| Compound | System | Method | Remark | Result |
|---|---|---|---|---|
| BHOC(CF3)(CHC(CF3)(O))* → BOC(CF3)(CHC(CF3)(O))* + H* on Ir(100) | - | harmonic transition-state theory on optB88-vdW//rev-vdW-DF2 | the same calculation in rev-vdW-DF2 missed its lab check on barriers; the saddle is mainly another motion than the bond's breaking | lg(k_fwd/s⁻¹) at 200 °C 11.0; lg(k_fwd/s⁻¹) at 300 °C 11.3; lg(k_fwd/s⁻¹) at 400 °C 11.5; log10(k_rev/s⁻¹) at 300 °C, per site at unit coverages 4.9 |
| H2* → 2 H* on CH2CHCHCH2-precovered Mo(110) (1.8 CH2CHCHCH2/nm²) | lateral cell area: 1.12 nm² | harmonic transition-state theory on r2SCAN+rVV10//rev-vdW-DF2 | the same calculation in rev-vdW-DF2 missed its lab check on clean surfaces' barriers; the layer has a lower arrangement that the search missed | lg(k_fwd/s⁻¹) at 200 °C 11.8; lg(k_fwd/s⁻¹) at 300 °C 12.0; lg(k_fwd/s⁻¹) at 400 °C 12.2; log10(k_rev/s⁻¹) at 300 °C, per site at unit coverages 0.9; log10(sr) at 300 °C, with sr the reactive sticking coefficient without blocking by the layer 0.0 |